Q: What does r2SCAN+rVV10 with independent particles and HSE06's gap, at 589 nm give for rubidium tin trichloride (Cmcm)?
A: The optical birefringence at λ = 589 nm (provided ħω is below the direct bandgap) is 0.190 and the n at 589 nm (for ħω < direct Eg) is 2.07.

Q: What does r2SCAN+rVV10 with independent particles and HSE06's gap, at 589 nm give for magnesium thioaluminate (R3̄m)?
A: The optical birefringence at λ = 589 nm (provided ħω is below the direct bandgap) is 0.066 and the n at 589 nm (for ħω < direct Eg) is 2.25.

Q: What does r2SCAN with independent particles and HSE06's gap, at 589 nm give for LiMg₂TcN₄ (Cmc2₁)?
A: The optical birefringence at λ = 589 nm (provided ħω is below the direct bandgap) is 0.036 and the n at 589 nm (for ħω < direct Eg) is 2.57.

Q: What does r2SCAN with independent particles and HSE06's gap, at 589 nm give for Rb₄MgMoN₄ (I222)?
A: The optical birefringence at λ = 589 nm (provided ħω is below the direct bandgap) is 0.229 and the n at 589 nm (for ħω < direct Eg) is 2.18.

Task: estimate the r2SCAN with independent particles and HSE06's gap, at 589 nm result for calcium nitride bromide (R3̄m).
Answer: optical birefringence at λ = 589 nm (provided ħω is below the direct bandgap) 0.030 and n at 589 nm (for ħω < direct Eg) 2.18

Task: estimate the r2SCAN+rVV10 with independent particles and HSE06's gap, at 589 nm result for KNb₂Cl₁₁ (P1̄).
Answer: optical birefringence at λ = 589 nm (provided ħω is below the direct bandgap) 0.117 and n at 589 nm (for ħω < direct Eg) 2.17

Task: estimate the r2SCAN+rVV10 with independent particles and HSE06's gap, at 589 nm result for Sb₂SiS₃F₄ (C2).
Answer: optical birefringence at λ = 589 nm (provided ħω is below the direct bandgap) 0.303 and n at 589 nm (for ħω < direct Eg) 2.16

Q: What does r2SCAN+rVV10 with independent particles and HSE06's gap, at 589 nm give for Si₃Cl₄F₄ (P1)?
A: The optical birefringence at λ = 589 nm (provided ħω is below the direct bandgap) is 0.226 and the n at 589 nm (for ħω < direct Eg) is 1.76.

Task: estimate the r2SCAN with independent particles and HSE06's gap, at 589 nm result for B₄P₄N₄Se₃ (C2/m).
Answer: optical birefringence at λ = 589 nm (provided ħω is below the direct bandgap) 0.098 and n at 589 nm (for ħω < direct Eg) 2.19

Q: What does r2SCAN+rVV10 with independent particles and HSE06's gap, at 589 nm give for Cs₂AgScCl₆ (Fm3̄m)?
A: The optical birefringence at λ = 589 nm (provided ħω is below the direct bandgap) is 0.000 and the n at 589 nm (for ħω < direct Eg) is 1.83.

Task: estimate the r2SCAN+rVV10 with independent particles and HSE06's gap, at 589 nm result for carbon nitride (Cmcm).
Answer: optical birefringence at λ = 589 nm (provided ħω is below the direct bandgap) 0.919 and n at 589 nm (for ħω < direct Eg) 2.25

Task: estimate the r2SCAN+rVV10 with independent particles and HSE06's gap, at 589 nm result for Cs₂SBr₄ (P4/mmm).
Answer: optical birefringence at λ = 589 nm (provided ħω is below the direct bandgap) 0.599 and n at 589 nm (for ħω < direct Eg) 2.05

Q: What does r2SCAN with independent particles and HSE06's gap, at 589 nm give for Si2As6O7 (R-3)?
A: The optical birefringence at λ = 589 nm (provided ħω is below the direct bandgap) is 0.376 and the n at 589 nm (for ħω < direct Eg) is 2.10.

Task: estimate the r2SCAN+rVV10 with independent particles and HSE06's gap, at 589 nm result for CsBr₄Cl (Cmcm).
Answer: optical birefringence at λ = 589 nm (provided ħω is below the direct bandgap) 0.913 and n at 589 nm (for ħω < direct Eg) 2.20

Task: estimate the r2SCAN+rVV10 with independent particles and HSE06's gap, at 589 nm result for Al₃AsSe₂S (Amm2).
Answer: optical birefringence at λ = 589 nm (provided ħω is below the direct bandgap) 0.015 and n at 589 nm (for ħω < direct Eg) 2.53

Q: What does r2SCAN with independent particles and HSE06's gap, at 589 nm give for Sr₃MgTiN₄ (Pnna)?
A: The optical birefringence at λ = 589 nm (provided ħω is below the direct bandgap) is 0.090 and the n at 589 nm (for ħω < direct Eg) is 2.42.

Q: What does r2SCAN+rVV10 with independent particles and HSE06's gap, at 589 nm give for sodium stannite (Pbca)?
A: The optical birefringence at λ = 589 nm (provided ħω is below the direct bandgap) is 0.339 and the n at 589 nm (for ħω < direct Eg) is 2.25.

Task: estimate the r2SCAN with independent particles and HSE06's gap, at 589 nm result for SnWO4 (I41/a).
Answer: optical birefringence at λ = 589 nm (provided ħω is below the direct bandgap) 0.178 and n at 589 nm (for ħω < direct Eg) 2.47

Q: What does r2SCAN with independent particles and HSE06's gap, at 589 nm give for ordered Rb₀.₅Na₀.₅Br₃ (P2/m)?
A: The optical birefringence at λ = 589 nm (provided ħω is below the direct bandgap) is 0.830 and the n at 589 nm (for ħω < direct Eg) is 2.16.

Q: What does r2SCAN with independent particles and HSE06's gap, at 589 nm give for Ca₃AsCl₃ (I4₁32)?
A: The optical birefringence at λ = 589 nm (provided ħω is below the direct bandgap) is 0.000.

Q: What does r2SCAN with independent particles and HSE06's gap, at 589 nm give for TiGe₂N₄ (R3̄)?
A: The optical birefringence at λ = 589 nm (provided ħω is below the direct bandgap) is 0.019 and the n at 589 nm (for ħω < direct Eg) is 2.37.

Q: What does r2SCAN+rVV10 with independent particles and HSE06's gap, at 589 nm give for cubic double perovskite Ba₂CaMoO₆?
A: The optical birefringence at λ = 589 nm (provided ħω is below the direct bandgap) is 0.000 and the n at 589 nm (for ħω < direct Eg) is 2.23.

Task: estimate the r2SCAN+rVV10 with independent particles and HSE06's gap, at 589 nm result for Rb₂Pt₃S₄ (Fmmm).
Answer: optical birefringence at λ = 589 nm (provided ħω is below the direct bandgap) 0.074 and n at 589 nm (for ħω < direct Eg) 2.72

Q: What does r2SCAN with independent particles and HSE06's gap, at 589 nm give for Mo₂Sb₃O₉(BO₃) (P1)?
A: The optical birefringence at λ = 589 nm (provided ħω is below the direct bandgap) is 0.159 and the n at 589 nm (for ħω < direct Eg) is 2.24.